amorphous InGaZnO4 of low density (5.53 g/cm³), O atom (bonded to 1 Ga and 2 Zn; to 1 Ga and 3 Zn without the defect; 3.55 Å from the defect) at interstitial H (charge +1; as a hydroxyl; nearest metals In at 2.5 Å, Zn at 2.6 Å, Zn at 2.8 Å, Ga at 2.9 Å and Zn at 3.2 Å) by r2SCAN (remark: such values missed their lab check; a learned potential made the glass; the sign means little, as η is near 1) -> ¹⁷O quadrupole coupling C_Q (eQV_zz/h) 3.10 MHz, ηQ 0.94